Computed values

When a substitutional strontium impurity at the carbon site (Sr$_\text{C}$) in 3C-carborundum (F$\bar{4}$3m) (charge +4) is calculated with r²SCAN, the distance from Sr to Si (the 4 nearest Si) is 2.69 Å.